Computed values

HSE06 run on Ti3InS6 in P-3m1 finished: electronic density of states near the Fermi level (within about 0.4 eV) = 0.301 states/eV per atom